First-principles data

SiH<sub>4</sub> adsorbed on Rh(111) with an Si precoverage of 9.9 nm⁻², 1.01 nm² cell | rev-vdW-DF2 | internal Si-H bond length of the adsorbate: 1.49 Å